Calculated properties

PBEsol predicts that V₄Pt in R3̄m has an intrinsic resistivity at 300 K of 27.7 μΩ cm. optB88-vdW predicts that Y₃GaSe₂ in Immm (remark: doubtful: it includes the strain energy of another functional's geometry) has a formation energy from the elements of -1.54 eV atom⁻¹. PBEsol gives La₃LuO₆ in P3m1 (at 20 gigapascals) a cell volume per atom of 13.3 Å³/atom. rVV10 predicts that YGaI₄ in C2/m (remark: doubtful) has an effective mass of electrons of 0.82 m₀. SevenNet-l3i5+D3(BJ) (machine-learned potential) gives Ca₄Nb₂O₉ in P6₃/m a Hill shear modulus of 46.47 GPa, a VRH Young's modulus of 121.2 GPa, an elastic stiffness coefficient c11 of 203.4 GPa, an elastic stiffness coefficient c12 of 105.7 GPa, an elastic stiffness coefficient c13 of 59.03 GPa and an elastic stiffness coefficient c33 of 124.4 GPa. PBEsol predicts that CaV₂PdO₈ in P3̄ (with the lattice vectors of BaV₂PdO₈) has a frequency of the lowest Γ-point optical mode (negative values denote imaginary frequencies) of -117.8 cm⁻¹, an average electronic part of the relative permittivity of 5.770, a long-wavelength index of refraction (isotropic average) of 2.402 and a birefringence (ne − no) of -0.257. PET-MAD-S 1.6 (machine-learned potential) gives ZnTlAlSe3Te in P1 (-1.5% biaxial strain in the (001) plane, other dimensions held) a strain energy per atom of 3.460 meV per atom and a mean in-plane stress σ∥ (positive = tensile) of -1.379 GPa. optB86b-vdW predicts that Pt₂Te in P6₃/mmc has an electronic density of states near the Fermi level (within about 0.2 eV) of 0.495 states/eV per atom.